Formula	System	Method	Result
first transition state in the aqueous cleavage of the Ti-N bond of TiF3-NH2 (a cluster model of the oxidised surface of a nitride of Ti) by HF2⁻	3 further explicit waters, etchant at 1 mol/L, a path on which the metal first binds the new group; at this point: Ti-F forms	B3LYP-D4/C-PCM	Ti(central)–N(leaving) bond length 2.216 Å; magnitude of the imaginary vibrational frequency 82 cm⁻¹; internuclear distance of the nascent Ti–F bond 3.045 Å; bond angle between the attacking and departing groups 97 degrees
gas-phase ligand exchange Ti(N(CH3)2)2Cl2 + Si2H6 → TiH(N(CH3)2)Cl2 + CH3N(CH3)SiH2SiH3	-	ωB97X-D3(BJ)	first reactant's reacting Ti–N bond length 1.84 Å; MBO of the reacting Ti–N bond in reactant 1 1.15; q(Ti) (Hirshfeld, reactant 1) 0.45 e; second reactant's reacting Si–H bond length 1.49 Å; Si-H Mayer BO (reacting bond, reactant 2) 0.95; Hirshfeld atomic charge of Si at the reaction center in reactant 2 0.2 e